Computed values

[r2SCAN meta-GGA] Pd5AuIn3 (space group P6_3/mcm, No. 193): permittivity at 633 nm (ε1) = -7.4, permittivity at 633 nm (ε2) = 10